[DFT-HSE06] wurtzite ZnO [P63mc], Na substituting for Zn, 1 in 18 (remark: doubtful: it includes the strain energy of another functional's geometry): substitutional energy = 2.66 eV
[DFT-PBEsol] BaSi2 [P6/mmm], W substituting for Si, 1 in 24 (remark: doubtful): substitutional energy = 2.11 eV